Calculated properties

Ti$_4$Pt$_4$SnSi$_3$ (space group P$\bar{4}$3m)
functional: HSE06
remark: doubtful: it includes the strain energy of another functional's geometry
enthalpy of mixing ΔH$_{mix}$ from the F$\bar{4}$3m end members TiPtSn and TiPtSi: 23.47 meV atom⁻¹